First-principles data

## N3Sc2Y (No. 164)
vdW-DF results
D(E) averaged from about 0.4 eV below to about 0.4 eV above E_F: 0.032 states/eV per atom

## CsO6Os2 (No. 141), oxygen-site carbon, substitution level 1/24
PBEsol results
remark: doubtful: the average over energy may be far from the value at the Fermi level itself, and can even change the other way
D(E) averaged from about 0.4 eV below to about 0.4 eV above E_F: 0.529 states/eV per atom

## ordered Sn0.25Ge0.75 (No. 160), (11-20) surface plane, H-passivated thin film, t = 6.3 Å
PBEsol results
electron affinity χ: 3.6 eV

## hafnium germanate (No. 65), (100) surface plane, t_film = 9.9 Å
BLYP results
computed band-gap energy: 0.6 eV

## lutetium niobate (No. 13), neutral niobium monovacancy, calculated in a cell of 24 atoms
PBEsol results
total magnetic moment per cell: 5.001 Bohr magnetons
max. atomic spin moment m_s: 0.847 Bohr magnetons

## Ba2GeSe2Te2 (No. 11), tellurium-site bismuth (site 2 of 2), substitution level 1/8
PBE results
total magnetic moment per cell: 1 Bohr magnetons
max. atomic spin moment m_s: 0.713 Bohr magnetons

## CdSSeZn (No. 156), neutral cadmium monovacancy (next to 3 S and 1 Se), calculated in a cell of 32 atoms
PBEsol results
remark: doubtful
total magnetic moment per cell: 0.207 Bohr magnetons
max. atomic spin moment m_s: 0.048 Bohr magnetons

## rock-salt CsBr (Fm-3m), (001) surface, 7.2 Å film
revPBE+D3(BJ) results
E_vac − E_VBM: 5.5 eV
lab value: CsBr (Pm-3m): ionisation energy = 7.29 eV (photoelectric threshold)